DFT results

Ba2TmNbO6 (space group Fm-3m), (100) surface by r2SCAN+rVV10 (remark: 4f levels left out) => E_vac − E_CBM (semilocal DFT) 1.49 eV, VBM depth below vacuum (semi-local functional) 5.03 eV
CaZn4O5(11-20) surface (space group No. 156) by r2SCAN+rVV10 => E_vac − E_CBM (semilocal DFT) 3.70 eV, VBM depth below vacuum (semi-local functional) 4.51 eV
NaAlI4 (space group Pnma), (011) surface by r2SCAN+rVV10 => E_vac − E_CBM (semilocal DFT) 2.59 eV, VBM depth below vacuum (semi-local functional) 6.55 eV
ZnGaAsS(11-20) surface (space group No. 160) by r2SCAN+rVV10 => E_vac − E_CBM (semilocal DFT) 3.82 eV, VBM depth below vacuum (semi-local functional) 5.33 eV